Calculated properties

[GGA-PBEsol] HfCo2NiSi5 (P3m1), +0.8% uniaxial strain along [0001]: V/N = 13.8 Å³ per atom
[mBJ] Na2NiO2 (Immm), -1.5% biaxial strain in the (100) plane, other dimensions held: calculated direct gap Eg,dir = 2.984 eV